First-principles data

With rev-vdW-DF2//r2SCAN+rVV10, we obtain for the etch step (*GeH)(*Si)2Si(OH) + H2O(g) + H2O(g) → (*GeH)(*Si)Si(OH)2 + *SiH + H2O(g) (H2O breaking the Si-Si back bond, with a second H2O as the proton's relay) on hydrogen-passivated Si0.5Ge0.5(100)-2×1 surface with a single H bonded to every dimer atom (1.22 nm² surface cell, reaction at Si breaking its 2.36 Å bond, initial-state bond distances 1.66 Å (O), 2.35 Å (Si), 2.36 Å (Si) and 2.47 Å (Ge)) (remark: not checked against measurements; one random arrangement of the alloy) a combined adsorption energy E_ads of both molecules in the pre-reaction complex (negative if favourable) of -0.90 eV, an overall reaction energy (isolated reactants to isolated products) of -0.39 eV, an energy change on forming the adsorbed products from the separated reactants of -0.76 eV and an E_des of the gaseous product of 0.37 eV.
Calculations on the etch step (*O)2Si(OH)2 + HF(g) + HF(g) → (*O)2SiF(OH) + HF(g) + H2O(g) (HF replacing OH, with a second HF as the proton's relay) on amorphous SiO2 with 4.1 OH per nm² (at a site where one Si atom starts bonded to O at 1.60, O at 1.63, O at 1.64, O at 1.64 Å, 1.45 nm² cell) with RPBE//r2SCAN+rVV10 (remark: not checked against measurements; one patch of a glass that a learned potential made; one site of one small amorphous model; the surface is metastable, as it has a lower form) yield a combined adsorption energy of the two reactant molecules before reaction (negative = exothermic) of -0.76 eV, an overall reaction energy, separated reactants to separated products of -0.08 eV, a ΔE_rxn (separated reactants → separated products, most favourable site found) of -0.41 eV, an energy of the adsorbed product state with respect to the separated reactants of -0.46 eV and a combined desorption energy of the two gas-phase products of 0.37 eV.
With rev-vdW-DF2//r2SCAN+rVV10, we obtain for the etch step (*N)3Si(NH2) + HF(g) + H2O(g) → (*N)2SiF(NH2) + *NH + H2O(g) (HF breaking the Si-N back bond, with H2O as the proton's relay) on NH2/NH-terminated a-Si3N4 (4.3 NH2 nm⁻², 4.3 NH nm⁻²) (Si center with Si-N distances of 1.72, 1.75, 1.77 and 1.77 Å before reaction, 1.77 Å bond cleaved, 1.16 nm² simulation cell) (remark: not checked against measurements; a proton is already shared or passed in the adsorbed state; one patch of a glass that a learned potential made; one site of one small amorphous model; the surface is metastable, as it has a lower form) a combined adsorption energy E_ads of both molecules in the pre-reaction complex (negative if favourable) of -1.58 eV.
Calculations on the etch step *Al + *NH + HF(g) + NH3(g) → *Al-F + *NH-H + NH3(g) (HF splitting its H-F bond over Al and NH, with NH3 as the proton's relay) on AlN(10-10), with one NH2 on each top Al and one H on each top N (0.93 nm² cell) with r2SCAN+rVV10 (remark: not checked against measurements) yield a combined adsorption energy E_ads of both molecules in the pre-reaction complex (negative if favourable) of -1.23 eV.
With HSE06-D3(BJ)//r2SCAN+rVV10, we obtain for the etch step (*Ge)(*GeH)2Ge(OH) + H2O(g) + NH3(g) → (*Ge)(*GeH)Ge(OH)2 + *GeH2 + NH3(g) (H2O breaking the Ge-Ge chain bond, with NH3 as the proton's relay) on Ge(110), with one H on each top Ge atom (1.36 nm² cell) (remark: not checked against measurements) a combined adsorption energy E_ads of both molecules in the pre-reaction complex (negative if favourable) of -0.84 eV, an overall reaction energy (isolated reactants to isolated products) of 1.03 eV, an energy change on forming the adsorbed products from the separated reactants of 0.82 eV and an E_des of the gaseous product of 0.21 eV.
Calculations on the etch step (*NH)(*O)SiF2 + HF(g) + NH3(g) → (*NH)SiF3 + *OH + NH3(g) (HF breaking the Si-O back bond, with NH3 as the proton's relay; once the site has reacted with 1 HF) on amorphous Si2N2O surface with 1.7 NH2/nm², 3.4 OH/nm² and 3.4 NH/nm² (reactive Si, pre-reaction bond lengths F 1.58, F 1.60, O 1.62, N 1.68 Å, 1.62 Å bond broken, 1.18 nm² supercell) with r2SCAN+rVV10 (remark: not checked against measurements; a proton is already shared or passed in the adsorbed state; one patch of a glass that a learned potential made; one site of one small amorphous model; the surface is metastable, as it has a lower form) yield a combined adsorption energy E_ads of both molecules in the pre-reaction complex (negative if favourable) of -1.59 eV.
With rev-vdW-DF2//r2SCAN+rVV10, we obtain for the etch step *Ta + *OH + HF(g) + H2O(g) → *Ta-F + H2O(g) + H2O(g) (HF turning OH into H2O, with H2O as the proton's relay) on OH-terminated amorphous Ta2O5 (4.7 OH nm⁻²) (at a site with one Ta that starts bonded to O at 1.88, O at 1.89, O at 1.90, O at 1.91 and O at 2.05 Å, 1.27 nm² cell) (remark: not checked against measurements; one patch of a glass that a learned potential made; the surface is metastable, as it has a lower form) a combined adsorption energy E_ads of both molecules in the pre-reaction complex (negative if favourable) of -1.47 eV, an overall reaction energy (isolated reactants to isolated products) of -0.41 eV, a reaction energy ΔE at the most favourable site found (isolated reactants to isolated products) of -0.53 eV and an energy change on forming the adsorbed products from the separated reactants of -1.87 eV.
With HSE06-D3(BJ)//r2SCAN+rVV10, we obtain for the etch step (*C)SiF3 + HF(g) + H2O(g) → *CH + H2O(g) + SiF4(g) (HF breaking the last Si-C back bond, with H2O as the proton's relay; once the site has reacted with 2 HF) on 4H-SiC(0001), with one H on each top Si atom (0.98 nm² cell) (remark: not checked against measurements; on the hexagonally stacked one of this polytype's two terraces) a combined adsorption energy E_ads of both molecules in the pre-reaction complex (negative if favourable) of -0.71 eV.
Calculations on the etch step (*Si)(*SiH)Si(OH)2 + H2O(g) + H2O(g) → (*Si)Si(OH)3 + *SiH2 + H2O(g) (H2O breaking the Si-Si chain bond, with a second H2O as the proton's relay; once the site has reacted with 1 H2O) on Si(110), with one H on each top Si atom (1.25 nm² cell) with HSE06-D3(BJ)//r2SCAN+rVV10 with a ωB97M-V cluster correction (remark: not checked against measurements) yield a combined adsorption energy E_ads of both molecules in the pre-reaction complex (negative if favourable) of -0.89 eV, an overall reaction energy (isolated reactants to isolated products) of -0.44 eV, an energy change on forming the adsorbed products from the separated reactants of -0.59 eV and an E_des of the gaseous product of 0.15 eV.
Calculations on the etch step *Ga + *NH2 + HF(g) + H2O(g) → *Ga-F + H2O(g) + NH3(g) (HF turning NH2 into NH3, with H2O as the proton's relay) on GaN(0001), with NH2 on three in four of the top Ga atoms and NH3 on the rest (1.05 nm² cell) with RPBE//r2SCAN+rVV10 (remark: not checked against measurements; the polar slab has an unscreened field) yield a combined adsorption energy of the two reactant molecules before reaction (negative = exothermic) of -0.46 eV, an overall reaction energy, separated reactants to separated products of -1.54 eV and an energy of the adsorbed product state with respect to the separated reactants of 1.09 eV.